Calculated properties

* Mo<sub>4</sub>S<sub>5</sub>Se<sub>3</sub> (Pm), -1.6% biaxial strain in the (001) plane: PET-OMAD-S+D3(BJ) (machine-learned potential) energy relative to the unstrained cell 7.640 meV/atom, mean in-plane stress, positive in tension -4.542 GPa
* HfTiO4 (I-4m2), +2.4% biaxial strain in the (001) plane: DFT (PBEsol) energy relative to the unstrained cell 12.81 meV/atom, mean in-plane stress, positive in tension 6.874 GPa